Simulation summary

Pd9PtSb2 (space group P4/mmm, no. 123) was studied in r2SCAN, where its (ρλ)_max (worst transport axis) equals 21.5 ×10⁻¹⁶ Ω m².